First-principles data

Task: estimate the r²SCAN result for the bcc Mo Σ13 (510)[001] symmetric tilt grain boundary containing Ta (substituting for Mo 1.6 Å from the boundary plane, one solute atom per 0.76 nm²) (remark: this method missed its lab check).
Answer: solute segregation energy, referenced to a substitutional site in bulk Mo (negative values favour segregation) 0.04 eV